Calculated properties

triclinic CaAs2P in P-1, triclinic by r2SCAN+rVV10 → magnetization M 0.00 μ_B/atom
orthorhombic Cu2NiTeO6 in Ibca, orthorhombic by r2SCAN+U+rVV10 → magnetization M 0.00 μ_B/atom
CuAu-ordered CuInS2 by r2SCAN → magnetization M 0.00 μ_B/atom
monoclinic Cu2ZnSiTe2Se2 in C2, monoclinic by r2SCAN+rVV10 → magnetization M 0.00 μ_B/atom
PtSi3P2 in P1 by HSE06 → magnetization M 0.00 μ_B/atom
orthorhombic BaNi2Ga5 in Immm, orthorhombic by r2SCAN → magnetization M 0.00 μ_B/atom
cubic Co3SnB in Pm-3m, cubic by r2SCAN → magnetization M 0.56 μ_B/atom
Ba3Sb2O in Pbam by r2SCAN → magnetization M 0.00 μ_B/atom
Ba3ZnSi3 in Imm2 by r2SCAN → magnetization M 0.00 μ_B/atom
monoclinic MoP2O7 in C2, monoclinic by r2SCAN+U → magnetization M 0.00 μ_B/atom
AgBr2Cl in P21/m by r2SCAN → magnetization M 0.00 μ_B/atom
defect chalcopyrite CdIn2Te4 in I-4, tetragonal by HSE06+D3 → magnetization M 0.00 μ_B/atom
CuMn2(PO4)2 in P21/c by r2SCAN+U → magnetization M 0.00 μ_B/atom
wurtzite CdS in P63mc by r2SCAN+rVV10 → magnetization M 0.00 μ_B/atom
tetragonal Ca4Mo3O10 in I4/mmm, tetragonal by r2SCAN → magnetization M 0.00 μ_B/atom
orthorhombic ScSbTe in Pnma, orthorhombic by r2SCAN+rVV10 → magnetization M 0.00 μ_B/atom
tetragonal BaSe3 in P-421m, tetragonal by r2SCAN+rVV10 → magnetization M 0.00 μ_B/atom
tetragonal SmCuP2 in I4/mmm, tetragonal by r2SCAN (remark: 4f moments left out) → magnetization M 0.00 μ_B/atom
orthorhombic Ba2Sc2O5 in Ima2, orthorhombic by r2SCAN+rVV10 → magnetization M 0.00 μ_B/atom
ilmenite MgTiO3 by r2SCAN → magnetization M 0.00 μ_B/atom
Sr2IrN2 in I4/mmm by r2SCAN → magnetization M 0.00 μ_B/atom
tetragonal YThCo4B4 in P4/mmm, tetragonal by r2SCAN → magnetization M 0.00 μ_B/atom
rhombohedral Ba2SrTeO6 in R-3, rhombohedral by r2SCAN → magnetization M 0.00 μ_B/atom
tetragonal CdZnTe2 in I-42d, tetragonal by r2SCANh → magnetization M 0.00 μ_B/atom